Co2 Ge3 Te3 (R-3) / r2SCAN+rVV10 / computed lowest direct bandgap: 0.44 eV
Cu3 Rb3 Sb2 (R-3m), NM calculation / hybrid DFT (HSE06) / computed band gap Eg: 1.88 eV
C1 N4 Zr2 (P-3m1) / DFT (r2SCAN) / ε∞: 6.37
cubic Laves phase HfZn2 / DFT (r2SCAN) / width of the photon-energy interval showing hyperbolic behaviour: 0.00 eV / CIE 1976 a,b chroma: 12 / L* colour parameter: 79 / CIELAB a*: 0.00 / yellowness (b*): 12 / smallest principal plasma frequency ħω_p: 4.32 eV
Th2AlH5 (I4/mcm) / r2SCAN+rVV10 / transport spin polarisation Pt (negative for minority spin): 0.0 % / root-mean-square Fermi speed ⟨v_F²⟩^(1/2): 4.93 10⁵ m/s / lowest Drude plasma frequency in any crystal direction: 1.90 eV / resistivity–MFP product: 45.7 10⁻¹⁶ Ω m² / ρλ along the best axis: 39.8 10⁻¹⁶ Ω m² / ρλ figure of merit along the least favorable axis: 64.8 10⁻¹⁶ Ω m²
Hg1 Pd1 Pt3 S5 (C2) / HSE06 with spin-orbit coupling / difference between the direct and fundamental band gaps (HSE06+SOC): 0.16 eV / SOC-induced band gap narrowing (HSE06): 0.15 eV
F1 Ga1 (P4/nmm) / DFT (r2SCAN) / density: 4.59 g/cm³ / cohesive energy: 3.49 eV/atom
Al2 C1 O1 (Pmc21) / DFT (r2SCAN) / net magnetic moment μ: 0.00 μB/atom
SrCaCu2O4 (I4/mmm) / vdW-DF-cx / formation enthalpy: -1.87 eV/atom
Cs1 N6 Rb1 (P4/nbm) / DFT (r2SCAN) / formation enthalpy: -0.19 eV/atom
Hf1 Sb2 Zr3 (P-4m2) / DFT-PBEsol / phonon-limited resistivity along the most conductive direction at 300 K: 23.00 uOhm cm / resistivity anisotropy ρ_max/ρ_min: 3.48 / Ziman resistivity ρe-ph at T = 77 K: 5.52 uOhm cm / phonon-limited temperature coefficient of resistivity α (300 K): 0.353 % per K / Drude scattering time τ at 300 K: 11.7 fs / unscreened plasma energy ħω_p calculated with the PBEsol functional: 3.72 eV
O3 Rb2 Sn1 (Cmcm) / hybrid DFT (HSE06) / computed lowest direct bandgap: 4.01 eV
MgPtGe (F-43m), compare: structure / DFT (LDA) / LDA equilibrium volume: 17.76 Å^3/atom / LDA-calculated formation enthalpy ΔHf at 0 K: -0.595 eV/atom
Ca1 Hf2 S4 (P2/m) / DFT-PBEsol / net magnetic moment μ: 0.00 μB/atom
B1 Ca1 K1 O3 (C2/m) / hybrid DFT (HSE06) / computed lowest direct bandgap: 5.24 eV
Cd1 Cs1 Sc1 Se3 (Cmcm) / DFT (r2SCAN) / computed band gap Eg: 1.99 eV